Calculated properties

DFT-PBE predicts that a sheet of GaGe2SbS5 (on the lattice of ScGe2SbS5) (remark: doubtful) has a valence band maximum below the vacuum level of 5.9 eV.

rVV10 gives trigonal Pb2Ga2Te5 (space group No. 164) (remark: doubtful) a N(E_F) of 0.461 states/eV per atom.